Computed values

- strontium phosphide SrP7 in No. 14, (001) slab, P termination above Sr: r2SCAN outward displacement of the outermost P atoms relative to the slab centre 0.00 angstrom
- scandium germanide Sc2Ge3 in No. 71, (011) slab, half a plane of Ge termination above Sc: r2SCAN outward displacement of the outermost Ge atoms relative to the slab centre -0.61 angstrom
- orthorhombic lithium copper vanadate(121) slab, O termination above half a plane of Li and 3 O: r2SCAN outward displacement of the outermost O atoms relative to the slab centre 0.10 angstrom
- C15 CaPd2(110) slab in No. 227, half a plane of Pd termination above CaPd: r2SCAN outward displacement of the outermost Pd atoms relative to the slab centre -0.17 angstrom